Calculated properties

| Crystal | Symmetry | Case | Method | Result |
|---|---|---|---|---|
| V₂WHf₂C₅ | No. 166 | - | MACE-MPA-0 (machine-learned potential) | bulk modulus K 317 GPa |
| hexagonal close-packed Ir | - | +1.5% (11-20) biaxial strain | MACE-MPA-0 (machine-learned potential) | energy relative to the unstrained structure 12.71 meV per atom; avg. in-plane stress (+ = tension) 9.215 GPa |